First-principles data

GGA-PBEsol predicts that a neutral Ru vacancy (V(Ru)) (next to 8 Al, 1 Ni and 5 Ru) in Ru3CoNi2Al6 in Amm2 (simulation box of 24 atoms) has a near-Fermi-level density of states (DOS, window half-width ≈ 0.4 eV) of 0.390 states/eV per atom.
r²SCAN+rVV10 predicts that the neutral O self-interstitial (O(i)) in Sr4RuFe3O12 in P4/mmm (simulation box of 40 atoms) has a near-Fermi-level density of states (DOS, window half-width ≈ 0.4 eV) of 0.184 states/eV per atom, a spin polarisation near the Fermi level of 39.67 %, a net spin magnetic moment per cell of 29.93 μB and a maximum local spin moment of 3.649 μB.
GGA-PBEsol gives a Na atom occupying a Ca lattice site (Na(Ca)) in CaLaN4 in C2 (site fraction 1/4) a near-Fermi-level density of states (DOS, window half-width ≈ 0.4 eV) of 0.454 states/eV per atom.
GGA-PBEsol gives a neutral C vacancy (V(C)) in Ti3PtC2 in P63/mmc (simulation box of 48 atoms) a near-Fermi-level density of states (DOS, window half-width ≈ 0.4 eV) of 0.570 states/eV per atom.